Simulation summary

Ga₂Al₃P₃As₂ in R3m, rhombohedral, +1% biaxial strain in the (0001) plane by r²SCAN -> strain component in the direction normal to (0001) -0.459 %
perovskite Ti₃AlC by LDA -> frequency of the lowest Γ-point optical mode (negative values denote imaginary frequencies) 225.9 cm-1
MoCu₄Al₃ in P4/mmm, tetragonal by SevenNet-0 (machine-learned potential) (remark: without LO-TO splitting) -> highest optical phonon frequency at Γ 323 cm-1
RhNi₂AgAl₄ in P4/mmm, tetragonal by GGA-PBEsol -> volume per atom 13.2 Å³/atom